{"compound": "bare WC(0001), ending in W", "system": "ordered monolayer of the carboxylic acid C9H18O2 (R-COOH → RCOO* + ½ H2, R = octyl), coverage 4.55 molecules nm⁻², 1 per surface cell", "method": "optB88-vdW on rev-vdW-DF2 geometries", "remark": "this kind of calculation missed its lab check; such changes were mostly too negative; noisy by about 0.05 eV; a carboxylate has bent over, and binds through its carbon too", "change in work function on coating [eV]": -0.53}
{"compound": "bare (100)-oriented ZrN surface", "system": "ordered monolayer of the amine C8H19N (R-NH2 → RNH2*, R = octyl), coverage 3.18 molecules nm⁻², 1 per surface cell", "method": "optB88-vdW on rev-vdW-DF2 geometries", "remark": "this kind of calculation missed its lab check; such changes were mostly too negative; noisy by about 0.05 eV; its size may be too small, as electrons can leak through the layer", "change in work function on coating [eV]": -1.01}
{"compound": "clean rutile TiO2(110)", "system": "ordered monolayer of the thiol C7H8S (R-SH → RS* + H*, R = benzyl, H* on a surface anion), coverage 5.23 molecules nm⁻², 2 per surface cell", "method": "BEEF-vdW on rev-vdW-DF2 geometries", "remark": "this kind of calculation missed its lab check; sensitive to the slab's thickness; such changes were mostly too negative; not every molecule is bonded to the surface; protons moved, so the layer isn't quite the equation's product", "change in work function on coating (the step in the vacuum level, with no band bending) [eV]": -1.51}
{"compound": "bare (110)-oriented NiAl surface", "system": "ordered monolayer of the amine C10H6F17N (R-NH2 → RNH2*, R = 1H,1H,2H,2H-perfluorodecyl), coverage 3.46 molecules nm⁻², 2 per surface cell", "method": "optB88-vdW on rev-vdW-DF2 geometries", "remark": "this kind of calculation missed its lab check; such changes were mostly too negative; noisy by about 0.05 eV", "change in work function on coating [eV]": -1.46}